With r2SCAN+rVV10 with HSE06 band edges, we obtain for P42/mnm TaO2(100) on Ia-3 Lu2O3(110) (remark: this method failed a lab check: a barrier's change between two metals on one substrate) an n-type SBH of 1.88 eV and a p-type SBH of 3.83 eV. With r2SCAN with HSE06 band edges, we obtain for K on GaP(110) (remark: this method failed a lab check: a barrier's change between two contacts on one III–V crystal; this method failed a lab check: a barrier's change between two nitrides or other such compounds on Si or Ge) an n-type SBH of 1.26 eV and a p-type SBH of 0.98 eV. Calculations on trigonal BaMg$_{2}$As$_{2}$(0001) with a rhombohedral RbLuO$_{2}$(0001) overlayer with r2SCAN+rVV10 with HSE06 band edges yield a valence band step from BaMg$_{2}$As$_{2}$ to RbLuO$_{2}$ of 0.81 eV and a conduction band step from BaMg$_{2}$As$_{2}$ to RbLuO$_{2}$ of 4.41 eV. Calculations on the interface of Cd$_{0.5}$Hg$_{0.5}$S with MgSe$_{0.9375}$S$_{0.0625}$ grown on InP(110) with HSE06+SOC yield a conduction band step from Cd0.5Hg0.5S to MgSe0.9375S0.0625 of 1.714 eV, a valence band step from MgSe0.9375S0.0625 to Cd0.5Hg0.5S of 0.681 eV, a calculated band gap E$_{g}$ of Cd0.5Hg0.5S of 1.161 eV and a calculated band gap E$_{g}$ of MgSe0.9375S0.0625 of 3.556 eV. Calculations on H-phase Ti$_{2}$AlN(0001) on a tetragonal BaHI(001) substrate with r2SCAN+rVV10 with HSE06 band edges (remark: this method failed a lab check: a barrier's change between two metals on one substrate) yield an n-type SBH of 0.87 eV and a p-type SBH of 2.62 eV. Calculations on GaN(000$\bar{1}$) contacted by ScNi$_{2}$ with r2SCAN with HSE06 band edges (remark: this method failed its lab check) yield an n-type SBH of 1.13 eV and a p-type SBH of 2.03 eV. With dielectric-dependent PBE0, we obtain for a-Ga$_{0.8}$Si$_{0.2}$O$_{1.37}$N$_{0.15}$ in contact with GaN (remark: a learned potential made the glass) a calculated electronic band gap of the insulating layer of 5.106 eV. Calculations on CaHf0.75Ti0.25O3/KNbO3 on CaHf0.75Ti0.25O3(001) with a dielectric-dependent hybrid+SOC yield a valence band step from KNbO$_{3}$ to CaHf$_{0.75}$Ti$_{0.25}$O$_{3}$ of -0.310 eV, a calculated band gap E$_{g}$ of CaHf$_{0.75}$Ti$_{0.25}$O$_{3}$ of 5.063 eV and a calculated band gap E$_{g}$ of KNbO$_{3}$ of 2.941 eV. Calculations on a-HfO$_{2}$ with a crystalline Ti$_{3}$Os overlayer, interfacial oxygen 4.5 nm⁻² with DFT (r2SCAN) (remark: a learned potential made the glass; this method failed its lab check) yield a Φ$_{m}$,eff of 3.739 eV. Calculations on Mo(110) on delafossite-type PdCoO$_{2}$(01$\bar{1}$2) with r2SCAN+rVV10 (remark: this method failed its lab check) yield a work of interfacial separation per unit area of 3.68 J m-2, a min(W$_{sep}$, 2γ_metal) of 3.68 J m-2 and a contact angle of 85 degrees. With r2SCAN+rVV10 with HSE06 band edges, we obtain for α-Al(110) on a tetragonal AgTcO$_{4}$(112) substrate (remark: this method failed a lab check: a barrier's change between two metals on one substrate) an n-type SBH of 0.18 eV and a p-type SBH of 2.33 eV. Calculations on cubic SiC$_{2}$N$_{4}$(100) covered by tetragonal Ti$_{5}$Se$_{4}$(110) with r2SCAN+rVV10 yield a d$_{min}$ (film–substrate) of 2.01 Å and an interface dipole potential step ΔV of -1.80 eV. With r2SCAN+rVV10 with HSE06 band edges, we obtain for trigonal CaMg$_{2}$N$_{2}$(0001) with a cubic ErNiSb(110) overlayer (remark: 4f levels left out) a valence band step from CaMg$_{2}$N$_{2}$ to ErNiSb of 1.82 eV and a conduction band step from CaMg$_{2}$N$_{2}$ to ErNiSb of -1.09 eV. With r2SCAN with HSE06 band edges, we obtain for Si(110) contacted by TaIr (remark: this method failed its lab check) an n-type SBH of 0.56 eV and a p-type SBH of 0.56 eV. Calculations on P6/mmm LaZn5(0001) on R-3c RhF3(01-12) with r2SCAN+rVV10 yield a d$_{min}$ (film–substrate) of 2.24 Å and an interface dipole potential step ΔV of -3.81 eV. With DFT (r2SCAN), we obtain for Ga$_{2}$AsSb(110) contacted by Er$_{3}$Si$_{5}$ an areal energy density of the interface of 0.11 J m-2. Calculations on monoclinic NiPS$_{3}$(001) covered by TaN(11$\bar{2}$0) [P$\bar{6}$m2] with r2SCAN+rVV10 (remark: this method failed a lab check: work of separation) yield an interface separation energy of 1.41 J m-2. Calculations on Cmcm Zr3AlN(001) on P4/nmm SrHBr(001) with r2SCAN+rVV10 yield a d$_{min}$ (film–substrate) of 2.83 Å and an interface dipole potential step ΔV of 0.70 eV. Calculations on Pm-3m KZnF3(100) on P-42m AgIn5Se8(001) with r2SCAN+rVV10 with HSE06 band edges yield a valence band step from AgIn$_{5}$Se$_{8}$ to KZnF$_{3}$ of -1.67 eV and a conduction band step from AgIn$_{5}$Se$_{8}$ to KZnF$_{3}$ of 3.52 eV. With DFT (r2SCAN), we obtain for SiGe(110) contacted by Hf$_{5}$Si$_{3}$ an areal energy density of the interface of 0.83 J m-2. Calculations on cubic Sc$_{2}$O$_{3}$(100) covered by cubic TiC(100) with r2SCAN+rVV10 (remark: this method failed a lab check: work of separation) yield an interface separation energy of 1.18 J m-2. Calculations on O as an interstitial at the interface of TiSi(001) on Si(111) (0.49×10¹⁴ per cm²) with DFT (r2SCAN) (remark: an idealized interface; this method failed its lab check) yield an electron Schottky barrier height shift, doped minus undoped of -0.02 eV. Calculations on scheelite-type SrZnF$_{4}$(101) with a SiO$_{2}$(110) [I$\bar{4}$2d] overlayer with r2SCAN+rVV10 with HSE06 band edges yield a valence band step from SrZnF$_{4}$ to SiO$_{2}$ of 0.15 eV and a conduction band step from SrZnF$_{4}$ to SiO$_{2}$ of 0.32 eV. Calculations on Pt(111) on fluorite-type NiSi$_{2}$(110) with r2SCAN+rVV10 (remark: this method failed its lab check) yield a work of interfacial separation per unit area of 3.95 J m-2, a min(W$_{sep}$, 2γ_metal) of 3.95 J m-2 and a contact angle of 28 degrees.